ZnSnBi2 in R3m, (11-20) surface, 9.4 Å film; DFT-PBE; mean nearest-neighbour (NN) spacing 2.817 Å; distance between the top and bottom atomic planes of the slab 7.801 Å; closest atom–atom distance 2.733 Å
ferroelectric LiNbO3 in R3c, (11-20) surface, 10.4 Å film; DFT-PBE; mean nearest-neighbour (NN) spacing 1.884 Å; distance between the top and bottom atomic planes of the slab 9.797 Å; closest atom–atom distance 1.777 Å
AuGeLa in P6_3mc, (11-20) surface, 6.7 Å film; DFT-PBEsol; mean nearest-neighbour (NN) spacing 2.776 Å; distance between the top and bottom atomic planes of the slab 4.844 Å; closest atom–atom distance 2.622 Å
BaMn2P2 in I4/mmm, (101) surface, 10.9 Å film; DFT-PBE; mean nearest-neighbour (NN) spacing 2.451 Å; distance between the top and bottom atomic planes of the slab 9.768 Å; closest atom–atom distance 2.238 Å
SSc, film with its surfaces parallel to the (110) planes, about 11 Å thick, with Lu for the outermost Sc; DFT-PBEsol; mean nearest-neighbour (NN) spacing 2.557 Å; z_max − z_min of the atomic positions 9.406 Å; nearest-neighbour separation between a substitutional atom and the host film 2.530 Å
Al2CoNi in P4/mmm, (1 1 0) surface, 8.0 Å film; DFT-PBEsol; mean nearest-neighbour (NN) spacing 2.416 Å; distance between the top and bottom atomic planes of the slab 6.204 Å; closest atom–atom distance 2.373 Å
1T-PtSe2, ultrathin sheet, 2 layers; PBE+D3(BJ); mean nearest-neighbour (NN) spacing 2.518 Å; z_max − z_min of the atomic positions 7.603 Å; average spacing between adjacent layers 4.979 Å
In2NP in Pmn2_1, (1 0 0) surface, 7.6 Å film; DFT-PBEsol; mean nearest-neighbour (NN) spacing 2.214 Å; distance between the top and bottom atomic planes of the slab 6.725 Å; closest atom–atom distance 2.076 Å
GeNb2S in Imm2, (0 1 0) surface, 5.2 Å film; DFT-PBEsol; mean nearest-neighbour (NN) spacing 2.502 Å; distance between the top and bottom atomic planes of the slab 4.366 Å; closest atom–atom distance 2.390 Å
KSe2Ti in R3m, (11-20) surface, 5.6 Å film; DFT-PBEsol; mean nearest-neighbour (NN) spacing 2.660 Å; distance between the top and bottom atomic planes of the slab 4.930 Å; closest atom–atom distance 2.440 Å
AuLi2Mg3 in P-3m1, (10-10) surface, 8.0 Å film; DFT-PBEsol; mean nearest-neighbour (NN) spacing 2.767 Å; distance between the top and bottom atomic planes of the slab 7.010 Å; closest atom–atom distance 2.690 Å
CsI3 in Pnma, (0 1 0) surface, 17.0 Å film; DFT-PBEsol; mean nearest-neighbour (NN) spacing 3.130 Å; distance between the top and bottom atomic planes of the slab 13.75 Å; closest atom–atom distance 2.880 Å
GeO4Ti in P-42_1m, (0 0 1) surface, 17.6 Å film; DFT-PBEsol; mean nearest-neighbour (NN) spacing 1.873 Å; distance between the top and bottom atomic planes of the slab 16.19 Å; closest atom–atom distance 1.820 Å
NbPdS6Ta in Cm, ultrathin sheet, 1 layer; PBE+D3(BJ); mean nearest-neighbour (NN) spacing 2.404 Å; z_max − z_min of the atomic positions 3.684 Å; a-axis length 3.242 Å; cell length b 18.07 Å
BiNbS2Se2 in Pm, sheet, 3 layers; PBE+D3(BJ); mean nearest-neighbour (NN) spacing 2.523 Å; z_max − z_min of the atomic positions 14.65 Å; average spacing between adjacent layers 5.737 Å
NbO4Y in P2_1, (1 0 0) surface, 10.4 Å film; DFT-PBE; mean nearest-neighbour (NN) spacing 1.996 Å; distance between the top and bottom atomic planes of the slab 9.697 Å; closest atom–atom distance 1.825 Å